Simulation summary

Calculations on Y3CoNi8 intermetallic [R-3m] with r2SCAN meta-GGA (remark: metallic, and in good metals electrons carry most of the heat) yield a K/G of 2.63, a speed of longitudinal sound waves of 5.16 km s⁻¹, a transverse speed of sound of 2.59 km s⁻¹, an average sound velocity of 2.91 km s⁻¹, a θ_Debye of 358 K and a κ_ph,min of 0.98 W/m·K.